{"compound": "adsorbed Al(CH3)2Cl on θ-CuAl2(101) with mixed Al/Cu termination", "method": "rev-vdW-DF2", "ΔE_ZPE,ads [eV]": 0.01, "Bader charge on the adsorbate (net) [e]": -0.21, "change in work function due to adsorption of one adsorbate per 1.41 nm² [eV]": 0.09, "harmonic ν_max of the adsorbate [1/cm]": 2996}